Task: estimate the r²SCAN+rVV10 result for an α-In2Se3-type monolayer of In2S3 (at -4% biaxial strain, uniform polarization reversal at fixed lattice) (remark: not checked against measurements).
Answer: switching barrier 4.75 meV per 5-atom cell